{"formula": "CoScC", "sg": "P42/mmc", "xc": "r²SCAN", "heat of formation [eV per atom]": -0.38}
{"formula": "C28H46Mn", "sg": "P-1", "xc": "r2SCAN+rVV10", "computed electronic band gap [eV]": 1.15}
{"formula": "Ag2TeO4", "sg": "C2/m", "xc": "r²SCAN", "avg. Bader vol. (Ag) [Å^3]": 17.4, "avg. Bader vol. (Te) [Å^3]": 9.3, "avg. Bader vol. (O) [Å^3]": 12.6}
{"formula": "ZrTiAl4", "sg": "F-43m", "xc": "r²SCAN", "avg. Bader vol. (Zr) [Å^3]": 17.3, "avg. Bader vol. (Ti) [Å^3]": 13.9, "avg. Bader vol. (Al) [Å^3]": 17.3}